DFT results

Mo3Al (space group Pm-3n), C trapped at a vacancy of Al, C next to 6 Mo, including the vacancy's formation, C taken from CH4 with release of H2, removed Al referred to the pure element; r2SCAN+rVV10 on rescaled r2SCAN geometries (remark: not checked against measurements); dissolution energy neglecting zero-point vibrations 5.66 eV; energy of dissolution (r2SCAN ZPVE included) 5.04 eV
Ir (space group Fm-3m), Ca_Ir center; PBEsol on r2SCAN geometries (remark: not checked against measurements); solution energy of Ca relative to bulk Ca 0.69 eV
Nb-Al compound NbAl3 (space group I4/mmm), Ni_Nb center, chemical potentials bounded by the elemental phases or spontaneous vacancy formation, competing compounds not considered; r²SCAN (remark: not checked against measurements); solution energy of Ni under Nb-rich conditions, relative to bulk Ni 1.65 eV; solution energy of Ni under Al-rich conditions, relative to bulk Ni -0.27 eV
HfB2 (space group P6/mmm), Mo on Hf's site, rich limits set by the pure elements or spontaneous vacancies, ignoring other compounds; r²SCAN (remark: not checked against measurements; may not be converged with the cell's size); solution energy of Mo under Hf-rich conditions, relative to bulk Mo 2.56 eV; solution energy of Mo under B-rich conditions, relative to bulk Mo -0.65 eV
WC (space group P-6m2), La on W's site; RPBE on r2SCAN geometries (remark: not checked against measurements; may not be converged with the cell's size); heat of solution of lanthanum (references: bulk La and bulk W) 6.82 eV
TiSi (space group Pnma), La on Si's site, rich limits set by the pure elements or spontaneous vacancies, ignoring other compounds; r²SCAN (remark: not checked against measurements); solution energy of La under Ti-rich conditions, relative to bulk La 3.57 eV; solution energy of La under Si-rich conditions, relative to bulk La 5.18 eV
zirconium interstitial in amorphous Si3N4, net charge +4, Fermi energy at midgap, cell average over ground-state sites; r2SCAN+rVV10 on r2SCAN geometries (remark: not checked against measurements; a learned potential made the glass; the guest binds to a flaw of the glass in some cells); solution energy relative to bulk Zr 2.62 eV; solution energy relative to a free zirconium atom -3.34 eV
Pt (space group Fm-3m), interstitial Ar, most stable site, Ar takes a site of Pt and pushes that atom out, Ar next to 13 Pt, host Pt displaced off the lattice sites, Ar taken from Ar gas; r2SCAN+rVV10 on rescaled r2SCAN geometries (remark: not checked against measurements; run without spin, though r2SCAN would give the crystal moments; the small cell strains the interstitial, raising its energy); dissolution energy neglecting zero-point vibrations 10.71 eV; energy of dissolution (r2SCAN ZPVE included) 10.76 eV
nickel silicide Ni3Si (space group Pm-3m), Co_Si center, chemical potentials bounded by the elemental phases or spontaneous vacancy formation, competing compounds not considered; RPBE on r2SCAN geometries (remark: not checked against measurements); solution energy of Co under Ni-rich conditions, relative to bulk Co 0.58 eV; solution energy of Co under Si-rich conditions, relative to bulk Co 2.28 eV
one extra Mg atom in a BPSG network with three B and two P to every 14 Si, net charge +1, Fermi energy at midgap, cell average over ground-state sites; DD-PBE0 on r2SCAN geometries (remark: not checked against measurements; the glass is a bond-switching model; charge or spin leaves the guest in some cells); solution energy relative to a free magnesium atom -2.40 eV
an extra Ir atom in hydrogenated amorphous silicon carbonitride (SiCN:H) with 21% H, charge -1, Fermi level at mid-gap, mean over cells' lowest sites; r²SCAN (remark: not checked against measurements; the glass is a bond-switching model; the guest binds to a flaw of the glass in some cells; the glass settled further in some cells); solution energy relative to bulk Ir 0.05 eV; solution energy relative to a free iridium atom -7.05 eV
Os-Al compound OsAl (space group Pm-3m), Sn_Os center, chemical potentials bounded by the elemental phases or spontaneous vacancy formation, competing compounds not considered; r²SCAN (remark: not checked against measurements); solution energy of Sn under Os-rich conditions, relative to bulk Sn 1.24 eV; solution energy of Sn under Al-rich conditions, relative to bulk Sn 0.36 eV
added Pt atom in a-SiN:H (H content 20 at.%), net charge +4, Fermi energy at midgap, cell average over ground-state sites; DD-PBE0 on r2SCAN geometries (remark: not checked against measurements; the glass is a bond-switching model; charge or spin leaves the guest in some cells; the guest binds to a flaw of the glass in some cells); solution energy relative to a free platinum atom 3.31 eV
vanadium nitride V2N (space group P-31m), Rh_V center, chemical potentials bounded by the elemental phases or spontaneous vacancy formation, competing compounds not considered; optB86b-vdW on r2SCAN geometries (remark: not checked against measurements); solution energy of Rh under V-rich conditions, relative to bulk Rh 2.27 eV; solution energy of Rh under N-rich conditions, relative to bulk Rh 0.62 eV
vanadium nitride VN (space group P-6m2), Zn_N center, chemical potentials bounded by the elemental phases or spontaneous vacancy formation, competing compounds not considered; r²SCAN (remark: not checked against measurements; a structure wasn't relaxed in its final electronic state); solution energy of Zn under V-rich conditions, relative to bulk Zn 6.67 eV; solution energy of Zn under N-rich conditions, relative to bulk Zn 9.38 eV
cobalt interstitial in amorphous Hf2Si2O5N2, net charge +3, Fermi energy at midgap, cell average over ground-state sites; r2SCAN+rVV10 on r2SCAN geometries (remark: not checked against measurements; a learned potential made the glass; charge or spin leaves the guest in some cells); solution energy relative to bulk Co 2.81 eV; solution energy relative to a free cobalt atom -2.09 eV